DFT results

BiMg2VO6 (Pnma), (301) surface, ending in half a plane of O over half a plane of O and Mg by r2SCAN meta-GGA → filled surface-state level above Ev 1.02 eV, isotropic part of the surface stress tensor (positive for tension) -0.5 N/m
ZnTe (zinc telluride) (No. 186), Cu atom occupying a Zn lattice site, 2b position, fractional coordinates 1/3, 2/3, 0.12 by HSE06 hybrid DFT (remark: further charges may be stable) → (0/-) thermodynamic transition level above the valence band edge 0.30 eV, (0/-) thermodynamic transition level below the conduction band edge 2.02 eV [experimental value: ZnTe (F-43m): defect level above the valence band = 148 meV, or 0.148 eV (for Cu, acceptor), defect level above the valence band = 0.15 eV (for Cu, acceptor, Cu on Zn site)]